- bare β-Si3N4(0001), band of the C-H stretch of CH3 bonded to C (the 3rd highest in wavenumber of 3 such; one mode per cell) at the reacting site after the step Hf(NEtMe)4 → Hf(NEtMe)3* + NEtMe*, 1.5 nm² cell: r2SCAN+rVV10 (remark: the product may have lower forms) mean length of the stretching bonds 1.107 Å, Cartesian force constant between the bond's two atoms (along the bond) 27.0 eV/Å²
- reaction Nb(N(CH3)2)5* + H* → Nb(N(CH3)2)4* + HN(CH3)2* on Si-terminated NbSi2(10-12): harmonic transition-state theory on rev-vdW-DF2 (remark: this method missed its lab check on barriers; the saddle is only one stage's, and another may be higher; DFT didn't follow the whole path) log10 of the forward rate constant in s⁻¹ (200 °C, per site at unit coverages) 7.2, log10 of the forward rate constant in s⁻¹ (300 °C, per site at unit coverages) 8.1, log10 of the forward rate constant in s⁻¹ (400 °C, per site at unit coverages) 8.8, log10 of the backward rate constant in s⁻¹ (300 °C, per site at unit coverages) -2.9
- gas-phase silylation reaction MoO2Cl2 + SiHCl3 → MoO2(SiCl3)Cl + HCl: ωB97X-D3(BJ) (remark: a species has a lower, rearranged form) Mo-Si distance (new bond in the first product) 2.53 Å, Mo-Si Mayer bond order (new bond in the first product) 0.89, Hirshfeld charge on the Mo in the first product 0.77 e
- an O vacancy in a stack of amorphous ZrO2 between Pt(111) electrodes, 2.1 Å from the electrode's outer plane at interface 2, at a site bonded to 1 Pt + 3 Zr, 9.9×10¹³ per cm²: PBEsol (remark: one site in one model) number of Bader electrons that the electrode gains from the defect 0.89
- bare W(110) surface, trimethylaluminium adsorbed on a full inhibitor layer of acetic acid (bound by AcOH → C2H3O2* + ½ H2; 7.4 per nm²), simulation cell cross-section 1.48 nm²: rev-vdW-DF2//r2SCAN+rVV10 (remark: not checked against measurements) molecular adsorption energy (negative if bound) -1.07 eV
- molybdenum boride (Mo3B2) [P4/mbm, no. 127], structure optimized with r2SCAN: LAK ballistic conductance per area (across the (001) plane) 0.812 ×10¹⁵ S/m², ballistic conductance per area (across the (100) plane) 0.903 ×10¹⁵ S/m², ballistic conductance per area (across the (110) plane) 0.870 ×10¹⁵ S/m², ballistic conductance per area (across the (101) plane) 0.809 ×10¹⁵ S/m², ballistic conductance per area (across the (111) plane) 0.817 ×10¹⁵ S/m²
- Si–Si bond cleavage in the silicon cluster model SiH(SiH3)2-SiH3 by aqueous HO2⁻ with the O–O bond left intact, microsolvated by 3 extra waters, 1 mol/L etchant, associative route, not the most favorable path found: r2SCAN-D4/SMD//B3LYP-D4 (remark: this method missed its lab check) Gibbs energy barrier at 25 °C (largest rise from the reactants or any minimum reached first) 77.9 kJ/mol
- amorphous phase of In-Ga-Zn-O with 4:2:3 cation stoichiometry, O atom (bonded to 1 In and 2 Ga; 3.76 Å from the defect) at interstitial H (charge -1; as H on metal; nearest metals Zn at 1.8 Å, In at 1.9 Å, Zn at 3.0 Å, Zn at 3.1 Å and In at 3.2 Å): r²SCAN (remark: such values missed their lab check; a learned potential made the glass; usually not the lowest form at this charge) quadrupole coupling C_Q of ¹⁷O 5.43 MHz, field-gradient asymmetry η 0.43
- amorphous HfO2 with 6.7 OH/nm², (dimethylamino)trimethylsilane adsorbed, 1.19 nm² surface unit cell, gas-phase pressure of 10 Pa: transition-state theory on r2SCAN+rVV10 (remark: not checked against measurements; one patch of a glass that a learned potential made) log10 of the equilibrium fractional coverage by the intact molecule, ignoring reactions (250 °C) -5.0
- HfZrO4 [Pc], C on O's site next to a vacancy of O, polar orthorhombic phase, Hf and Zr in alternate (001) planes, charge -1, spin 1/2, on the O site with 1 Hf and 2 Zr at a mean 2.11 Å and the O site with 2 Hf and 2 Zr at a mean 2.19 Å, about C1 symmetry, nucleus: O with 2 Zr at 2.13 to 2.18 Å and 2 Hf at 2.13 to 2.28 Å, 2.18 Å from the atom with the most spin: HSE06 (remark: this charge is never the stable one) principal ¹⁷O hyperfine value (smallest in size) -15.5 MHz, principal ¹⁷O hyperfine value (middle in size) -15.6 MHz, principal ¹⁷O hyperfine value (largest in size) -22.2 MHz, core-polarization part of the isotropic ¹⁷O hyperfine coupling 1.40 MHz
- polar orthorhombic (Pca21) HfO2 with La on 6.25% of the cation sites and W on 3.12% of the cation sites, fully relaxed at zero stress, one Hf29La2WO64 special quasirandom structure, uniform switching path that exchanges the polar and spacer layers: r2SCAN+rVV10 (remark: not checked against measurements; another path to the same state is lower) switching barrier 74.6 meV per formula unit
- a-SiO2 (normal density, bond-switching model), one H2 molecule, in the ring of 8 Si and 8 O forming one cell's limiting constriction, whose centre lies 2.12 Å from the nearest atom of the undistorted network, shortest contact 2.41 Å for H···O: PBE0-D3(BJ) on r2SCAN+rVV10 geometries (remark: the same calculation in r2SCAN+rVV10 missed its lab check on average over such films; the glass is a bond-switching model) barrier to permeation (highest point of the easiest path through the glass, relative to the free gas) 0.29 eV, barrier to diffusion (highest point of the easiest path through the glass, relative to the lowest site) 0.42 eV
- disilicon dinitride oxide (Si2N2O) [Cmc2_1, no. 36], (F_O + H_i) complex, charge -1, spin 1/2, about Cs symmetry, nucleus: O with 2 Si at 1.63 Å, 3.66 Å from the atom with the most spin: PBEsol on HSE06 geometries (remark: this charge is never the stable one) isotropic ¹⁷O hyperfine coupling a -3.69 MHz, axial ¹⁷O hyperfine coupling b (A∥ = a + 2b) -1.86 MHz, quadrupole coupling eQVzz/h of ¹⁷O -4.77 MHz, net spin on the atom (in its Voronoi cell) 0.011 electrons
- a-InGaZnO4 (low density, 4.75 g/cc), Ga atom (bonded to 4 O at 1.82 to 1.87 Å) (the lower in coupling of 2 such), quenched structure 3, no defects: LAK on r2SCAN geometries (remark: such values missed their lab check; a learned potential made the glass) quadrupole coupling C_Q of ⁷¹Ga 8.7 MHz
- unsupported 8-cation-layer (101) slab cleaved from ferroelectric o-ZrO2 (Pca21), top and bottom surfaces each with 2 adsorbed H2O per 37 Å² cell, polar direction c: LDA on r2SCAN+rVV10 geometries (remark: not checked against measurements; it may have no barrier to the lower form; sensitive to the arrangement of H; only metastable) vacuum level at the polarization's positive face minus that at its negative face -1.82 eV
- ruthenium monosilicide (RuSi) [Pm-3m, no. 221], Ru_Si defect: RPBE + dilute-defect thermodynamics with r2SCAN vibrations (remark: not checked against measurements) log10 of the equilibrium concentration per lattice site at 400 °C (stoichiometric crystal) -27.5, log10 of the equilibrium concentration per lattice site at 400 °C (0.2 at.% excess Ru) -23.7, log10 of the equilibrium concentration per lattice site at 400 °C (0.2 at.% excess Si) -31.3
- cleavage of the OsO3F–F bond in gas-phase OsO3F2: PBE0-D3(BJ)//ωB97X-D3(BJ) (remark: not checked against measurements) bond dissociation energy at 0 K 2.93 eV
- the gas-phase reaction Ru(acac)3 → Ru(acac)2 + acac, acac: acetylacetonato: PBE0-D3(BJ) shortest Ru-O distance to the leaving ligand in the reactant 1.992 Å, longest Ru-O distance to the leaving ligand in the reactant 2.015 Å, total Wiberg-Mayer bond order to the leaving ligand 0.89, Bader charge on the leaving ligand in the reactant -0.57 e, electronic dissociation energy to unrelaxed fragments 491 kJ/mol
- NiB [Cmcm], r2SCAN structure, axes a < c < b: HSE06 + Boltzmann transport with a constant mean free path (remark: not checked against measurements) transverse orbital magnetoresistance Δρ/ρ (averaged over three axes, with field times mean free path at 100 T nm) 0.66 %, transverse orbital magnetoresistance Δρ/ρ (averaged over three axes, with field times mean free path at 1000 T nm) 20 %, longitudinal orbital magnetoresistance Δρ/ρ (averaged over three axes, with field times mean free path at 100 T nm) 0.59 %, longitudinal orbital magnetoresistance Δρ/ρ (averaged over three axes, with field times mean free path at 1000 T nm) 13 %
- a polycrystalline CsCl-type RhAl interconnect line with a 0.5 nm nonconducting liner, trench twice as deep as wide, 295 K, diffuse walls, grains as long as the conductor is wide: r2SCAN + a Boltzmann-Landauer line model (remark: not checked against measurements; some of the line model's inputs missed their lab checks; the comparison may favor copper; the grain boundaries' resistance may not be converged) ratio of its resistance to that of a Cu line with a 2 nm liner (10 nm wide trench) 3.44, ratio of its resistance to that of a Cu line with a 2 nm liner (20 nm wide trench) 4.83, ratio of its resistance to that of a Cu line with a 2 nm liner (50 nm wide trench) 4.78
- H/Si(001)-(2×1) with ε∥ = −1.5%, neutral P atom on Si's site, periodic surface cell, 2.29 nm²: rev-vdW-DF2//r2SCAN+rVV10 (remark: r2SCAN+rVV10 missed its lab check) segregation energy from the ninth atomic layer to the top atomic layer (negative if favourable) 0.26 eV, segregation energy from the ninth atomic layer to the second atomic layer (negative if favourable) -0.01 eV, segregation energy from the ninth atomic layer to the third atomic layer (between the dimer rows) (negative if favourable) 0.25 eV, segregation energy from the ninth atomic layer to the third atomic layer (under a dimer row) (negative if favourable) -0.11 eV, segregation energy from the ninth atomic layer to the fourth atomic layer (between the dimer rows) (negative if favourable) 0.15 eV, segregation energy from the ninth atomic layer to the fourth atomic layer (under a dimer row) (negative if favourable) -0.08 eV
- pristine (100) surface of TiN, reaction [C4H9S]* + Ru(tmm)(CO)3 → [C4H9S]Ru(tmm)(CO)2* + CO (Ru(tmm)(CO)3 = tricarbonyl(trimethylenemethane)ruthenium) at a full inhibitor layer of butanethiol (bound by BuSH → C4H9S* + ½ H2; 5.6 per nm²), 1.78 nm² surface unit cell, gas-phase pressure of 10 Pa: transition-state theory on optB88-vdW//r2SCAN+rVV10 (remark: not checked against measurements; from a constrained structure, not a true saddle; the reference layer relaxed to a lower form; with estimated vibrations) log10 of the reaction probability per collision (250 °C) -51.9
- oxo-transfer reaction Ru(C6H6) + N2O → RuO(C6H6) + N2 in the gas phase: transition-state theory with Eckart tunneling on ωB97M-V//ωB97X-D3(BJ) (ωB97X-V for some structures) (remark: this method missed its lab check on rates; needs a change of spin, so may be far slower; overstated, as the saddle lies below the reactants; a path in another spin may be far faster) log10 of the reaction probability per collision (100 °C, singlet path, high-pressure limit) -4.6, log10 of the reaction probability per collision (200 °C, singlet path, high-pressure limit) -4.6, log10 of the reaction probability per collision (300 °C, singlet path, high-pressure limit) -4.6, log10 of the reaction probability per collision (400 °C, singlet path, high-pressure limit) -4.6
- uncovered (111) face of CoSi2 with a terminal silicon–cobalt–silicon trilayer, C atom (bonded to 3 H and C; C-C 1.52 Å) of intact adsorbed acetylacetone (enol), coverage 0.91 × 10¹⁴ cm⁻²: r2SCAN ΔSCF on r2SCAN+rVV10 geometries (remark: not checked against measurements) core-level C 1s binding-energy shift (relative to C bonded to 3 H and C in gaseous Hacac, 1.50 Å from its heavy neighbour, after adding the adsorbate-free surface's work function) -1.35 eV, initial-state part of the C 1s shift (relative to C bonded to 3 H and C in gaseous Hacac, 1.50 Å from its heavy neighbour, after adding the adsorbate-free surface's work function) 0.95 eV, final-state (screening) part of the C 1s shift (relative to C bonded to 3 H and C in gaseous Hacac, 1.50 Å from its heavy neighbour, after adding the adsorbate-free surface's work function) -2.30 eV